First-principles data

[B2GP-PLYP-D3(BJ)//ωB97X-D3(BJ)] the gas-phase dissociation MoCpCl2 → MoCpCl + Cl (remark: not checked against measurements): bond dissociation energy at 0 K = 3.78 eV
[PBE0-D3(BJ)//ωB97X-D3(BJ)] gas-phase dissociation SiH3(iPr) → SiH3 + iPr (remark: not checked against measurements): bond dissociation energy at 0 K = 3.24 eV
[CCSD(T)//ωB97X-D3(BJ)] gas-phase dissociation In(O)Me → InO + CH3 (remark: not checked against measurements): bond dissociation energy at 0 K = 2.36 eV
[PBE0-D3(BJ)//ωB97X-D3(BJ)] F atom loss from gaseous SiH₂FI to form SiH₂I (remark: not checked against measurements): bond dissociation energy at 0 K = 6.15 eV
[B2GP-PLYP-D3(BJ)//ωB97X-D3(BJ)] F atom loss from gaseous TaHF to form TaH (remark: not checked against measurements; includes a large, rough spin-orbit shift; a ground state's spin is unsure): bond dissociation energy at 0 K = 6.34 eV
[r2SCAN-D4//ωB97X-D3(BJ)] gas-phase dissociation Ir(Me-amd)(C2H4) → Ir(C2H4) + Me-amd, Me-amd: N,N'-dimethylacetamidinato (remark: not checked against measurements): bond dissociation energy at 0 K = 3.57 eV
[r2SCAN-D4//ωB97X-D3(BJ)] gas-phase dissociation CuCp(OH) → Cu(OH) + Cp (remark: not checked against measurements; the double hybrid and the other functionals disagree): bond dissociation energy at 0 K = 2.49 eV
[PBE0-D3(BJ)//ωB97X-D3(BJ)] the gas-phase dissociation Nb(vinyl)F4 → Nb(vinyl)F3 + F (remark: not checked against measurements): bond dissociation energy at 0 K = 5.17 eV
[ωB97M-V//ωB97X-D3(BJ)] gas-phase dissociation AlMe2(OH2) → AlMe2 + H2O (remark: not checked against measurements): bond dissociation energy at 0 K = 0.50 eV
[B2GP-PLYP-D3(BJ)//ωB97X-D3(BJ)] F atom loss from gaseous SiF₂ClI to form SiFClI (remark: not checked against measurements): bond dissociation energy at 0 K = 6.52 eV
[PBE0-D3(BJ)//ωB97X-D3(BJ)] the gas-phase dissociation NHEt → CH2=NH + CH3, parent molecule: ethylaminyl radical (remark: not checked against measurements): bond dissociation energy at 0 K = 1.06 eV
[ωB97M-V//ωB97X-D3(BJ)] gas-phase dissociation PGMEA → CH3CHOC(O)CH3 + CH2OMe, parent molecule: 1-methoxy-2-propyl acetate (remark: not checked against measurements): bond dissociation energy at 0 K = 3.57 eV
[ωB97M-V//ωB97X-D3(BJ)] the gas-phase dissociation RuO2F → RuO2 + F (remark: not checked against measurements): bond dissociation energy at 0 K = 3.86 eV
[PBE0-D3(BJ)//ωB97X-D3(BJ)] Cl atom loss from gaseous MoOClBr to form MoOBr (remark: not checked against measurements): bond dissociation energy at 0 K = 4.39 eV
[PBE0-D3(BJ)//ωB97X-D3(BJ)] F atom loss from gaseous VF₃ to form VF₂ (remark: not checked against measurements): bond dissociation energy at 0 K = 5.05 eV
[CCSD(T)//ωB97X-D3(BJ)] gas-phase dissociation GeMe2(OH)2 → GeMe(OH)2 + CH3 (remark: not checked against measurements): bond dissociation energy at 0 K = 3.49 eV
[CCSD(T)//ωB97X-D3(BJ)] H atom loss from gaseous SiH₃I to form SiH₂I (remark: not checked against measurements): bond dissociation energy at 0 K = 3.81 eV
[ωB97M-V//ωB97X-D3(BJ)] gas-phase dissociation MgCl(NHMe) → Mg(NHMe) + Cl (remark: not checked against measurements): bond dissociation energy at 0 K = 4.93 eV
[B2GP-PLYP-D3(BJ)//ωB97X-D3(BJ)] F atom loss from gaseous HfF₂(NH₃) to form HfF(NH₃) (remark: not checked against measurements; the spin-orbit correction may lower a closed shell slightly too much): bond dissociation energy at 0 K = 6.71 eV
[PBE0-D3(BJ)//ωB97X-D3(BJ)] gas-phase dissociation dmap → (CH3)2NCH2CHCH3 + O, parent molecule: 1-dimethylamino-2-propoxyl radical (remark: not checked against measurements): bond dissociation energy at 0 K = 4.08 eV
[r2SCAN-D4//ωB97X-D3(BJ)] F atom loss from gaseous ZrF(OH)₃ to form Zr(OH)₃ (remark: not checked against measurements): bond dissociation energy at 0 K = 6.66 eV
[CCSD(T)//ωB97X-D3(BJ)] gas-phase dissociation AlMe(SMe) → Al(SMe) + CH3 (remark: not checked against measurements): bond dissociation energy at 0 K = 1.69 eV
[PBE0-D3(BJ)//ωB97X-D3(BJ)] the gas-phase dissociation TaO2Cl → TaO2 + Cl (remark: not checked against measurements): bond dissociation energy at 0 K = 4.51 eV
[ωB97M-V//ωB97X-D3(BJ)] gas-phase dissociation TaCl5(NCMe) → TaCl5 + MeCN, NCMe: acetonitrile (remark: not checked against measurements): bond dissociation energy at 0 K = 0.86 eV
[CCSD(T)//ωB97X-D3(BJ)] SiF₂(SH) → SiF₂ + SH (gas phase) (remark: not checked against measurements): bond dissociation energy at 0 K = 1.72 eV
[r2SCAN-D4//ωB97X-D3(BJ)] the gas-phase dissociation SnCl4(SMe2) → SnCl4 + Me2S (remark: not checked against measurements): bond dissociation energy at 0 K = 0.56 eV
[CCSD(T)//ωB97X-D3(BJ)] gas-phase dissociation SeMe(NHMe) → Se(NHMe) + CH3 (remark: not checked against measurements): bond dissociation energy at 0 K = 2.29 eV
[B2GP-PLYP-D3(BJ)//ωB97X-D3(BJ)] gas-phase dissociation TaCl2(NMe2) → TaCl2 + NMe2 (remark: not checked against measurements; a ground state's spin is unsure): bond dissociation energy at 0 K = 4.17 eV
[ωB97M-V//ωB97X-D3(BJ)] gas-phase dissociation ZrCpBr3 → ZrCpBr2 + Br (remark: not checked against measurements): bond dissociation energy at 0 K = 3.92 eV
[B2GP-PLYP-D3(BJ)//ωB97X-D3(BJ)] unimolecular gas-phase decomposition of Te(CF₃) to Te + CF₃ (remark: not checked against measurements): bond dissociation energy at 0 K = 2.07 eV
[CCSD(T)//ωB97X-D3(BJ)] F atom loss from gaseous HfH₂F to form HfH₂ (remark: not checked against measurements; a structure keeps a stray imaginary mode): bond dissociation energy at 0 K = 7.05 eV
[r2SCAN-D4//ωB97X-D3(BJ)] Cl atom loss from gaseous TiCl₃(OSiH₃) to form TiCl₂(OSiH₃) (remark: not checked against measurements): bond dissociation energy at 0 K = 4.27 eV